{"formula": "free pair of neutral carbon and selenium atoms", "case": "lowest-energy electronic state found", "xc": "scalar-relativistic r2SCAN", "HOMO energy at 0.125 Å [eV]": -3.03, "HOMO energy at 0.15 Å [eV]": -2.97, "HOMO energy at 0.2 Å [eV]": -2.23, "HOMO energy at 0.25 Å [eV]": -2.61, "HOMO energy at 0.3 Å [eV]": -2.66, "HOMO energy at 0.35 Å [eV]": -2.69}
{"formula": "an isolated pair of neutral Sb and I atoms", "case": "lowest electronic state found", "xc": "scalar-relativistic r2SCAN", "HOMO energy at 0.8 Å [eV]": -3.13, "HOMO energy at 0.9 Å [eV]": -2.62, "HOMO energy at 1 Å [eV]": -2.97, "HOMO energy at 1.1 Å [eV]": -3.26, "HOMO energy at 1.2 Å [eV]": -3.49, "HOMO energy at 1.3 Å [eV]": -3.66}